α-cristobalite SiO2(101) with 4.9 single silanols per nm², etch step (*NH)Si(CH3)3 + HF(g) → *NH2 + SiF(CH3)3(g) (HF breaking the last Si-N back bond), 1.63 nm² cell by r2SCAN+rVV10 (remark: the saddle covers only a later part of the step; so low a frequency is only rough) -> transition-state imaginary frequency ν‡ (lower limit) 104 cm-1
bare AlN(10-10), etch step CF3I(g) → CF2 (on 1 Al) + F (on 1 Al) + I (on 1 Al), where the CF2 is held only through its F, with no bond from its C to the surface (CF3I breaking its C-I bond), 0.93 nm² cell by r2SCAN+rVV10 (remark: so low a frequency is only rough) -> transition-state imaginary frequency ν‡ (lower limit) 159 cm-1